Computed values

WC gives the (001) face of WPt$_3$Ni [#15] (8.8 Å thick layer) a density of states within about 0.2 eV of the Fermi energy of 0.908 states/eV per atom.
DFT (PBEsol) gives the (010) face of La$_3$Pd$_2$Sn$_4$ [#12] (4.7 Å thick layer) a density of states within about 0.2 eV of the Fermi energy of 0.609 states/eV per atom.
DFT (r2SCAN) predicts that the (110) face of Co$_2$PtNiAl$_2$ [#99] (5.9 Å thick layer) has a density of states within about 0.2 eV of the Fermi energy of 0.681 states/eV per atom, a spin polarization P close to the Fermi level of -30.62 % and a highest spin moment of any atom of 1.874 μB.
DFT (PBEsol) gives the (110) face of Ca$_2$LaRh [#63] (11.2 Å thick layer) a density of states within about 0.2 eV of the Fermi energy of 0.852 states/eV per atom.
DFT-LDA gives NbRhAu [#107] a density of states within about 0.2 eV of the Fermi energy of 0.657 states/eV per atom and a mean carrier speed at the Fermi energy of 3.432 10⁵ m/s.
r²SCAN+SOC predicts that the (110) face of L21 ScCu$_2$Ga (10.8 Å thick layer) has a density of states within about 0.2 eV of the Fermi energy of 0.467 states/eV per atom.
HISS gives the (100) face of Y$_5$Bi$_4$Se [#87] (4.8 Å thick layer) a density of states within about 0.2 eV of the Fermi energy of 0.455 states/eV per atom.
HSE03 predicts that the (010) face of CaLa$_2$Zn [#71] (10.8 Å thick layer) has a density of states within about 0.2 eV of the Fermi energy of 0.949 states/eV per atom.
v2-sregTM predicts that the (010) surface of CuP4 [P21/c] (4.8 Å film) has a density of states within about 0.2 eV of the Fermi energy of 0.432 states/eV per atom.
hybrid DFT (HSE06) gives the (100) face of YRhBi$_2$ [#129] (9.0 Å thick layer) a density of states within about 0.2 eV of the Fermi energy of 0.278 states/eV per atom.
hybrid DFT (HSE06) gives the (10$\bar{1}$0) face of Pt$_5$Ni [#189] (12.2 Å thick layer) (remark: doubtful: the cells may be in different spin or electronic states, so their differences needn't come from the stated change) a density of states within about 0.2 eV of the Fermi energy of 0.545 states/eV per atom, a spin polarization P close to the Fermi level of -50.64 % and a highest spin moment of any atom of 1.492 μB.
hybrid DFT (HSE06) gives the (010) face of VMo$_3$ [#71] (8.7 Å thick layer) (remark: doubtful) a density of states within about 0.2 eV of the Fermi energy of 0.584 states/eV per atom.
rev-vdW-DF2 gives ruthenium oxide [#12] a density of states within about 0.2 eV of the Fermi energy of 0.558 states/eV per atom.
HISS gives a film with its surfaces parallel to the (100) planes of Co$_3$PtNi$_2$ (≈11-Å-thick layer with the outermost Ni substituted by Pd, indices in the ordered crystal's lattice basis) a density of states within about 0.2 eV of the Fermi energy of 0.262 states/eV per atom, a spin polarization P close to the Fermi level of -12.45 % and a highest spin moment of any atom of 2.351 μB.
rVV10 gives a sheet of TiCl3 [C2/c] (2 layers) a density of states within about 0.2 eV of the Fermi energy of 0.329 states/eV per atom, a spin polarization P close to the Fermi level of 99.76 % and a highest spin moment of any atom of 0.803 μB.
DFT (PBEsol) predicts that Co$_8$Si [#139] has a density of states within about 0.2 eV of the Fermi energy of 1.018 states/eV per atom, a spin polarization P close to the Fermi level of -54.51 %, a shear modulus (VRH average) of 111.1 GPa, an isotropic Young's modulus in the Voigt–Reuss–Hill (VRH) scheme of 288.8 GPa, a C11 of 414.3 GPa and a C12 of 111.1 GPa.
rVV10+SOC gives gadolinium tritelluride [#63] a density of states within about 0.2 eV of the Fermi energy of 0.369 states/eV per atom, a highest spin moment of any atom of 6.708 μB and a largest single-atom μ$_{orb}$ (magnitude) of 0.085 μB.
r²SCAN+SOC gives the (10$\bar{1}$0) face of dihafnium nitride [#164] (13.9 Å thick layer) a density of states within about 0.2 eV of the Fermi energy of 0.817 states/eV per atom.
DFT (r2SCAN) predicts that a (001) film of NiPt (about 8 Å thick) has a density of states within about 0.2 eV of the Fermi energy of 1.188 states/eV per atom, a spin polarization P close to the Fermi level of -67.08 % and a highest spin moment of any atom of 0.958 μB.
r²SCAN+SOC gives the (001) surface of Sr4IrPd [C2/c] (9.6 Å film) a density of states within about 0.2 eV of the Fermi energy of 0.664 states/eV per atom.
DFT (PBEsol) predicts that the (100) face of Y$_3$Te$_2$Se [#139] (8.4 Å thick layer) has a density of states within about 0.2 eV of the Fermi energy of 0.752 states/eV per atom.
DFT (r2SCAN) gives the (110) face of Ti$_3$Al$_7$ [#12] (11.2 Å thick layer) a density of states within about 0.2 eV of the Fermi energy of 0.463 states/eV per atom.
WC predicts that the (11$\bar{2}$0) face of YGa$_3$Al$_2$ [#164] (11.3 Å thick layer) has a density of states within about 0.2 eV of the Fermi energy of 0.532 states/eV per atom.
DFT (PBEsol) predicts that the (110) face of Ca$_5$Mg [#123] (5.6 Å thick layer) (remark: doubtful) has a density of states within about 0.2 eV of the Fermi energy of 1.184 states/eV per atom.
DFT (r2SCAN) predicts that the (11$\bar{2}$0) face of Sc$_2$SbSe [#166] (9.9 Å thick layer) has a density of states within about 0.2 eV of the Fermi energy of 0.495 states/eV per atom.
DFT (r2SCAN) gives a film with its surfaces parallel to the (110) planes of Ti$_2$MoAl (~14 Å thick, outermost Ti replaced by Ta) a density of states within about 0.2 eV of the Fermi energy of 0.616 states/eV per atom.
hybrid DFT (HSE06) gives the (100) surface of LaNiGa3 [I-4m2] (8.4 Å film) a density of states within about 0.2 eV of the Fermi energy of 0.311 states/eV per atom.
hybrid DFT (HSE06) gives Ni7GaP2 [I4/mmm] a density of states within about 0.2 eV of the Fermi energy of 0.276 states/eV per atom.
mBEEF predicts that the (10$\bar{1}$0) face of IrAl$_6$Si$_2$ [#189] (17.3 Å thick layer) has a density of states within about 0.2 eV of the Fermi energy of 0.207 states/eV per atom.
PBEsol+U+SOC gives PrGeSi [#74] a density of states within about 0.2 eV of the Fermi energy of 0.388 states/eV per atom, a highest spin moment of any atom of 1.886 μB and a largest single-atom μ$_{orb}$ (magnitude) of 0.846 μB.
r²SCAN+SOC predicts that the (10$\bar{1}$0) face of 211 MAX phase Ta$_2$AlC (13.3 Å thick layer) has a density of states within about 0.2 eV of the Fermi energy of 0.416 states/eV per atom.
hybrid DFT (HSE06) gives Nb$_2$TiMoC$_4$ [#119] a density of states within about 0.2 eV of the Fermi energy of 0.324 states/eV per atom.